Simulation summary

Mn2SSe2 (R-3m) was studied in r2SCAN+rVV10, where its electronic density of states near the Fermi level (within about 0.2 eV) equals 0.277 states/eV per atom, its spin polarization near the Fermi level equals 99.93 %, its Hill shear modulus equals 21.53 GPa, its polycrystalline Young's modulus (Hill) equals 55.27 GPa, its elastic constant C11 equals 111.2 GPa and its elastic constant C12 equals 37.18 GPa.

Within DFT-HSE06, the (010) surface of Ba5ZnIn2 (Pbam) (21.2 Å film) is found to have an electronic density of states near the Fermi level (within about 0.2 eV) of 0.611 states/eV per atom.

Ba2Pt2In (C2/c) was studied in DFT-PBEsol, where its electronic density of states near the Fermi level (within about 0.2 eV) equals 0.426 states/eV per atom, its Hill shear modulus equals 23.25 GPa, its polycrystalline Young's modulus (Hill) equals 61.91 GPa, its Poisson's ratio ν_H in the Hill approximation equals 0.331, its v_L (polycrystal) equals 3.071 km s⁻¹ and its polycrystalline transverse sound velocity equals 1.543 km s⁻¹.

Within DFT-PBEsol, the (11-20) face of zeta-V4C3 (d_slab = 4.3 Å) is found to have an electronic density of states near the Fermi level (within about 0.2 eV) of 0.735 states/eV per atom.

The (110) surface of CaMgYZn (F-43m) (5.2 Å film) was studied in DFT-r2SCAN, where its electronic density of states near the Fermi level (within about 0.2 eV) equals 0.617 states/eV per atom.

The (100) face of Zr2IrPtSi2 (Pmn21) (d_slab = 7.8 Å) was studied in MS0, where its electronic density of states near the Fermi level (within about 0.2 eV) equals 0.674 states/eV per atom.

Within DFT-PBEsol, the (11-20) face of CoNi (P-6m2) (d_slab = 4.9 Å) is found to have an electronic density of states near the Fermi level (within about 0.2 eV) of 1.417 states/eV per atom, a spin polarization near the Fermi level of -78.05 % and a largest on-site spin moment of 1.971 Bohr magnetons.

A (110) film of Pd4AuCu (about 12 Å thick, with Li for the outermost Au) was studied in AM05, where its electronic density of states near the Fermi level (within about 0.2 eV) equals 1.253 states/eV per atom.

Sr4Ag (Fdd2) was studied in DFT-r2SCAN, where its electronic density of states near the Fermi level (within about 0.2 eV) equals 0.919 states/eV per atom.

The (0001) face of AgCu2Al4 (R-3m) (d_slab = 15.3 Å) was studied in DFT-r2SCAN (remark: doubtful), where its electronic density of states near the Fermi level (within about 0.2 eV) equals 0.303 states/eV per atom.

Within DFT (LDA), the (010) surface of NiV2Se4 (C2/m) (6.7 Å film) is found to have an electronic density of states near the Fermi level (within about 0.2 eV) of 0.898 states/eV per atom.

Within DFT (LDA), the (001) surface of Sc3Se2S (Immm) (17.1 Å film) is found to have an electronic density of states near the Fermi level (within about 0.2 eV) of 0.526 states/eV per atom.

The (11-20) face of Fe2CoNi3 (P-3m1) (d_slab = 4.9 Å) was studied in DFT-HSE06 (remark: doubtful: the cells may be in different spin or electronic states, so their differences needn't come from the stated change), where its electronic density of states near the Fermi level (within about 0.2 eV) equals 0.234 states/eV per atom, its spin polarization near the Fermi level equals 34.79 % and its largest on-site spin moment equals 3.333 Bohr magnetons.

Within optB88-vdW, SrIrCoSi2 (I-4m2) is found to have an electronic density of states near the Fermi level (within about 0.2 eV) of 0.362 states/eV per atom.

The (100) face of TiNi5Cu2 (I4/mmm) (d_slab = 9.0 Å) was studied in DFT-PBEsol, where its electronic density of states near the Fermi level (within about 0.2 eV) equals 0.817 states/eV per atom.

Within WC, a (010) film of LaCo2Zn5 (about 7 Å thick (on the ordered crystal's own axes), with Cd for the outermost Zn) is found to have an electronic density of states near the Fermi level (within about 0.2 eV) of 0.626 states/eV per atom.

Within HISS, the (100) face of TiSbTe (Immm) (d_slab = 11.1 Å) is found to have an electronic density of states near the Fermi level (within about 0.2 eV) of 0.337 states/eV per atom.

A (100) thin film of PdAu2Sn6 (slab thickness of about 10 Å, surface indexed in the ordered cell) was studied in DFT-PBEsol (remark: doubtful), where its electronic density of states near the Fermi level (within about 0.2 eV) equals 0.540 states/eV per atom.

Within HSE03, Zr3Ti2N5 (I4/mmm) is found to have an electronic density of states near the Fermi level (within about 0.2 eV) of 0.358 states/eV per atom.

Within HLE17, the (001) face of HfNb2Sb (Cmcm) (d_slab = 7.1 Å) is found to have an electronic density of states near the Fermi level (within about 0.2 eV) of 1.026 states/eV per atom.

The (010) face of Hf2NiGe2 (C2/m) (d_slab = 7.8 Å) was studied in BLYP, where its electronic density of states near the Fermi level (within about 0.2 eV) equals 0.807 states/eV per atom.

Nb2CuC MAX phase was studied in DFT-PBEsol, where its electronic density of states near the Fermi level (within about 0.2 eV) equals 0.718 states/eV per atom, its Hill shear modulus equals 52.30 GPa, its polycrystalline Young's modulus (Hill) equals 143.8 GPa, its elastic constant C11 equals 311.1 GPa, its elastic constant C12 equals 169.0 GPa and its elastic constant C13 equals 129.1 GPa.

Within DFT (LDA), the (010) face of Nb2VSe4 (C2/m) (d_slab = 3.4 Å) (remark: not the ground state) is found to have an electronic density of states near the Fermi level (within about 0.2 eV) of 0.824 states/eV per atom, a spin polarization near the Fermi level of 45.42 % and a largest on-site spin moment of 2.385 Bohr magnetons.

The (110) face of CrNi5 (P4/mmm) (d_slab = 5.2 Å) was studied in PBEsol+SOC (remark: doubtful), where its electronic density of states near the Fermi level (within about 0.2 eV) equals 1.700 states/eV per atom, its largest on-site spin moment equals 2.383 Bohr magnetons and its maximum absolute site-resolved orbital moment m_orb equals 0.088 Bohr magnetons.

Within DFT-HSE06, Y3Cu (P4/mmm) is found to have an electronic density of states near the Fermi level (within about 0.2 eV) of 1.131 states/eV per atom and an average Fermi velocity of 2.768 10⁵ m/s.

Within DFT-r2SCAN, a (11-20) film of VO (about 9 Å thick) (remark: doubtful: the cells may be in different spin or electronic states, so their differences needn't come from the stated change) is found to have an electronic density of states near the Fermi level (within about 0.2 eV) of 0.425 states/eV per atom.

LaPb (I41/amd) was studied in TM, where its electronic density of states near the Fermi level (within about 0.2 eV) equals 0.715 states/eV per atom and its average Fermi velocity equals 4.738 10⁵ m/s.

A (0001) thin film of Ti6Bi2N (~14 Å thick, indexed on the ordered crystal's axes, outermost Bi replaced by Sc) was studied in DFT-PBEsol, where its electronic density of states near the Fermi level (within about 0.2 eV) equals 1.352 states/eV per atom, its spin polarization near the Fermi level equals 4.74 % and its largest on-site spin moment equals 0.359 Bohr magnetons.

The (110) face of NbVFe2 (P4/mmm) (d_slab = 3.9 Å) was studied in DFT-r2SCAN (remark: doubtful), where its electronic density of states near the Fermi level (within about 0.2 eV) equals 1.086 states/eV per atom, its spin polarization near the Fermi level equals -20.72 % and its largest on-site spin moment equals 2.190 Bohr magnetons.

The (100) face of NiAg2Zn5 (I4/mmm) (d_slab = 6.0 Å) was studied in DFT-PBEsol (remark: doubtful), where its electronic density of states near the Fermi level (within about 0.2 eV) equals 0.394 states/eV per atom.

Within MGGAC, NbVB (I4/mmm) is found to have an electronic density of states near the Fermi level (within about 0.2 eV) of 0.438 states/eV per atom.

Within TM, the (100) surface of PtB (I4/mmm) (7.6 Å film) is found to have an electronic density of states near the Fermi level (within about 0.2 eV) of 0.462 states/eV per atom.